BeZnSi₂As₄ (No. 121); PET-OMAD-S (machine-learned potential); G_VRH 46.11 GPa; VRH Young's modulus 114.7 GPa; elastic stiffness constant C11 116.7 GPa; elastic stiffness constant C12 53.17 GPa; elastic stiffness constant C13 54.18 GPa; elastic stiffness constant C33 115.1 GPa
CaMg₃ (No. 225); PET-OMAD-S (machine-learned potential); G_VRH 15.60 GPa; VRH Young's modulus 39.92 GPa; elastic stiffness constant C11 37.81 GPa; elastic stiffness constant C12 26.39 GPa; elastic stiffness constant C44 29.71 GPa; VRH Poisson's ratio 0.280
ScTiFe₂Re₂ (No. 44); MACE-MPA-0 (machine-learned potential); G_VRH 71.94 GPa; VRH Young's modulus 190.9 GPa; highest zone-center phonon frequency of the computed cell 305.9 1/cm; VRH Poisson's ratio 0.327; polycrystalline P-wave velocity 5.196 km s⁻¹; transverse wave speed c_T in a polycrystalline solid 2.634 km s⁻¹
CdGa2O4 (P-42m); GFN1-xTB (tight binding); G_VRH 19.12 GPa; VRH Young's modulus 49.61 GPa; elastic stiffness constant C11 85.09 GPa; elastic stiffness constant C12 47.31 GPa; elastic stiffness constant C13 25.97 GPa; elastic stiffness constant C33 39.64 GPa
ScPtAs (F-43m); GGA-PBEsol; G_VRH 49.03 GPa; VRH Young's modulus 130.8 GPa; elastic stiffness constant C11 177.9 GPa; elastic stiffness constant C12 108.7 GPa; elastic stiffness constant C44 61.88 GPa; VRH Poisson's ratio 0.335
Sc₂S₂O₆ClF (No. 6); GGA-PBEsol; G_VRH 23.08 GPa; VRH Young's modulus 59.99 GPa; VRH Poisson's ratio 0.300; polycrystalline P-wave velocity 5.533 km s⁻¹; transverse wave speed c_T in a polycrystalline solid 2.959 km s⁻¹
CaMg₅Bi₄ (No. 164); GGA-PBEsol; G_VRH 18.21 GPa; VRH Young's modulus 47.29 GPa; elastic stiffness constant C11 66.56 GPa; elastic stiffness constant C12 32.07 GPa; elastic stiffness constant C13 22.30 GPa; elastic stiffness constant C33 66.46 GPa
Nb₂FePtSn₂ (No. 122); PET-OMat-S (machine-learned potential); G_VRH 64.60 GPa; VRH Young's modulus 171.7 GPa; elastic stiffness constant C11 261.2 GPa; elastic stiffness constant C12 128.4 GPa; elastic stiffness constant C13 116.1 GPa; elastic stiffness constant C33 263.8 GPa
BaMoO4 (P21/m); PET-OMAD-S (machine-learned potential); G_VRH 13.94 GPa; VRH Young's modulus 37.12 GPa; energy relative to the I41/a phase 51.25 meV atom⁻¹; VRH Poisson's ratio 0.331; polycrystalline P-wave velocity 3.389 km s⁻¹; transverse wave speed c_T in a polycrystalline solid 1.703 km s⁻¹
MgHfSiO₅ (No. 9); MACE-MPA-0 (machine-learned potential); G_VRH 64.35 GPa; VRH Young's modulus 161.4 GPa; VRH Poisson's ratio 0.254; polycrystalline P-wave velocity 6.162 km s⁻¹; transverse wave speed c_T in a polycrystalline solid 3.538 km s⁻¹; elastic Debye temperature θ_D 503.4 K
Pt₂Al₃ (No. 164); PET-OMAD-S (machine-learned potential); G_VRH 76.87 GPa; VRH Young's modulus 197.3 GPa; elastic stiffness constant C11 245.8 GPa; elastic stiffness constant C12 105.1 GPa; elastic stiffness constant C13 94.63 GPa; elastic stiffness constant C33 285.3 GPa
In₃Al₂P₃Sb₂ (No. 160); GGA-PBEsol; G_VRH 28.02 GPa; VRH Young's modulus 72.63 GPa; elastic stiffness constant C11 100.0 GPa; elastic stiffness constant C12 41.29 GPa; elastic stiffness constant C13 33.90 GPa; elastic stiffness constant C33 115.7 GPa